Relaxed structures from a DFT study of C on O's site next to Ge on Zr's site in ZrO2 (P21/c)

They can include metastable forms and reference structures, such as a clean host or a free molecule. Learned potentials proposed many of the starting structures, and made any amorphous part.

A periodic cell (CGeO95Zr47, charge +4), relaxed in r2SCAN:
144
Lattice="-4.2817 -10.4501 -5.2588 4.2817 -10.4501 5.2588 -11.1779 5.2251 5.2588" pbc="T T T"
Zr -3.333 -10.191 -3.668
O -4.953 -9.086 -2.774
O -4.451 -11.796 -2.517
O -4.481 -6.549 -2.524
O -7.764 -9.58 -1.864
O -2.595 -4.166 -1.865
O -2.644 -14.859 -1.777
O -2.638 -9.567 -1.795
Zr -6.045 -10.656 -1.547
Zr -6.106 -5.502 -1.547
Zr -3.813 -13.289 -1.079
Zr -8.977 -8.083 -1.111
Zr -3.838 -8.024 -1.102
O -2.054 -17.54 -0.902
O -7.226 -12.168 -0.832
O -2.088 -12.222 -0.844
O -12.392 -6.985 -0.81
O -7.257 -6.986 -0.816
O -2.132 -6.881 -0.809
O -0.325 -9.14 -0.151
O -5.403 -14.431 -0.093
O -0.218 -14.4 -0.11
O -10.552 -9.192 -0.107
O -5.39 -9.184 -0.135
O -5.431 -3.987 -0.129
O -10.553 -3.946 -0.101
O -0.265 -3.92 -0.099
O -4.898 -11.718 0.103
O -10.067 -6.498 0.112
O -4.933 -6.484 0.115
O -3.027 -3.384 0.67
O -3.096 -13.928 0.839
O -8.208 -8.743 0.789
O -3.087 -8.653 0.825
O -8.212 -3.501 0.803
O -13.353 -3.417 0.872
Zr -1.352 -18.07 1.084
Zr -1.385 -12.866 1.078
Zr -6.465 -12.821 1.102
Zr -11.617 -7.637 1.105
Zr -6.499 -7.619 1.105
Zr -1.389 -7.542 1.096
Zr -11.609 -2.375 1.135
Zr -6.517 -2.39 1.116
Zr -1.275 -2.47 1.217
Zr 0.622 -10.191 1.382
Zr -4.288 -15.46 1.548
Zr 0.904 -15.442 1.524
Zr -9.395 -10.236 1.524
Zr -4.247 -10.216 1.502
Zr -9.402 -5.008 1.53
Zr -4.264 -4.983 1.52
Zr 0.924 -5.04 1.546
Zr -4.237 0.197 1.512
O -2.475 -0.887 1.711
O -2.544 -16.585 1.777
O -7.673 -11.335 1.835
O -2.485 -11.257 1.761
O -12.83 -6.097 1.799
O -2.529 -6.021 1.803
O -7.677 -0.892 1.834
O -7.7 -6.141 1.862
O -0.733 -14.368 2.507
O -5.85 -14.323 2.532
O -10.984 -9.135 2.522
O -5.82 -9.084 2.515
O -0.673 -9.052 2.523
O -10.974 -3.884 2.524
O -5.828 -3.868 2.503
O -5.834 1.322 2.521
O -0.669 -3.87 2.553
O -5.351 -17.031 2.743
O -10.496 -11.822 2.731
O -5.325 -11.781 2.732
O -0.246 -11.825 2.719
O -10.505 -6.586 2.734
O -5.33 -6.531 2.745
O -5.336 -1.339 2.736
O -0.229 -6.532 2.756
O -10.51 -1.337 2.763
C 2.451 -10.718 3.176
O -3.521 -14.82 3.433
O -8.619 -9.53 3.432
O -8.648 -4.32 3.438
O -3.485 -4.292 3.398
O -8.702 -14.854 3.502
O 1.518 -9.922 3.456
O -3.515 -9.577 3.451
O -8.645 0.821 3.473
Zr -12.07 -10.678 3.721
Zr -1.816 -10.668 3.737
Zr -6.884 -10.641 3.708
Zr -12.093 -5.461 3.689
Zr -6.931 -5.424 3.738
Zr -12.099 -0.185 3.73
Zr -6.914 -15.898 3.759
Zr -1.804 -5.424 3.751
Zr -6.902 -0.243 3.755
Zr 0.242 -13.363 4.11
Zr -4.671 -8.031 4.143
Zr -4.699 -13.286 4.153
Zr -9.738 -13.183 4.171
Zr -9.83 -8.06 4.151
Zr 0.394 -7.966 4.214
Zr -9.847 -2.825 4.154
Zr -4.681 -2.799 4.151
Zr -9.78 2.319 4.176
O -2.942 -12.209 4.427
O -2.952 -6.956 4.446
O -8.058 -12.153 4.461
O -8.12 -1.772 4.487
O -8.175 -6.839 4.592
O -11.268 -14.45 5.12
O -1.119 -9.2 5.149
O -6.285 -9.139 5.156
O -6.251 -3.951 5.152
O -0.606 -11.747 5.344
O -10.985 -6.476 5.333
O -11.007 3.953 5.314
O -10.95 -11.72 5.361
O -5.752 -11.691 5.373
O -5.778 -6.497 5.389
O -0.613 -6.532 5.367
O -10.947 -1.256 5.379
O -5.791 -1.282 5.378
O 1.228 -8.737 6.016
O -9.063 -8.696 6.059
O -3.949 -8.707 6.087
O -9.12 -3.612 6.142
O -3.913 -3.469 6.066
O -9.106 1.739 6.1
Zr -7.307 -7.696 6.324
Zr -2.217 -7.651 6.389
Zr -7.371 -2.431 6.364
Zr -5.04 -4.995 6.733
Zr -5.102 -10.247 6.791
O -8.545 -11.279 7.088
O -3.363 -6.089 7.07
O -8.545 -0.898 7.063
O -8.827 -6.241 7.401
O -6.661 -9.089 7.786
O -6.663 -3.948 7.813
O -6.181 -6.531 8.029
Ge -6.977 -5.318 9.148
